DFT results

C12H24Ca2N6NiO24 (space group P-1) | r2SCAN+U+rVV10 | density-of-states mass of conduction electrons 10 m_0 | N_c at room temperature 8.1e+20 cm^-3 | ΔE to next CB (same spin) 0.07 eV | spin splitting between the conduction band edges 0.02 eV | hole effective mass 39 m_0 | effective hole mass for density of states calculations 8.0 m_0
Ac4LiO8Pt (space group Cmmm) | r2SCAN meta-GGA | density-of-states mass of conduction electrons 6.4 m_0 | N_c at room temperature 4.1e+20 cm^-3 | ΔE to next CB (same spin) 2.57 eV | hole effective mass 21 m_0 | effective hole mass for density of states calculations 16 m_0 | hole effective density of states (Nv) at room temperature 1.6e+21 cm^-3
nickel hydrogencyanamide (space group Pnnm) | r2SCAN meta-GGA | density-of-states mass of conduction electrons 5.1 m_0 | N_c at room temperature 2.9e+20 cm^-3 | ΔE to next CB (same spin) 0.00 eV | spin splitting between the conduction band edges 1.75 eV | hole effective mass 1.9 m_0 | effective hole mass for density of states calculations 2.0 m_0
AlCoO3 (space group R-3) | r2SCAN+U | density-of-states mass of conduction electrons 7.8 m_0 | N_c at room temperature 5.4e+20 cm^-3 | energy separation between the two lowest conduction bands 0.12 eV | hole effective mass 4.8 m_0 | effective hole mass for density of states calculations 21 m_0 | hole effective density of states (Nv) at room temperature 2.5e+21 cm^-3